DFT-PBEsol run on tetragonal Al4Ca [No. 139], atomic site-swapping disorder, long-range order parameter 0.75, where 1 is ordered and 0 random (remark: the lattice partly rebuilt itself on relaxing; a cell changed shape, which a film might not allow) finished: minimum Ca–Ca nearest-neighbor distance = 3.14 Å, shortest Ca–Al distance = 2.84 Å, minimum Al–Al nearest-neighbor distance = 2.51 Å